First-principles data

Calculations on tetragonal LaPt2Al2 (P4/mmm) with HSE yield an enthalpy of formation of -1.19 eV per atom.
Calculations on tetragonal Sc3PtIn2 (P4/mmm) with GGA-PBEsol yield a density of 7.650 g cm⁻³, a mean nearest-neighbour distance of 2.934 Å, an a-axis lattice constant of 3.316 Å, a c-axis lattice parameter of 11.05 Å and an average Pt-site bond length (8 nearest neighbors) of 2.814 Å.
Calculations on tetragonal Sc2CdSi2 (P4/mbm) with MS0 yield a density of states within about 0.2 eV of the Fermi energy of 0.304 states/eV per atom.
Calculations on BaCl4 (P-1) with HSE06+BSE yield a binding energy of the lowest Q = 0 exciton of 2.065 eV and a lowest bright exciton energy of 3.205 eV.